1. reconstructed clean β-Ga₂O₃(010) surface after adsorption of 5.1 HF molecules per nm², 1.37 nm² supercell: r2SCAN+rVV10 (remark: a rebuilt layer, which a real surface needn't reach; from a provisional projection) bond-averaged F-Ga ICOHP for added F atoms with Ga coordination number 1 -6.79 eV, ICOBI bond index of the F–Ga bonds, averaged over added F with Ga coordination number 1 0.62